Calculations on Ta2TiSi [Cmcm] with r2SCAN yield a real part of the relative permittivity at 633 nm of 2.2 and an imaginary part of the dielectric function at 633 nm of 24.